Simulation summary

1. InSbSe4 [P2/m, monoclinic]: r2SCAN+rVV10 N(EF) with SOC 0.11 per eV per atom
2. GdPdSb2 [P4/nmm]: r²SCAN N(EF) with SOC 0.55 per eV per atom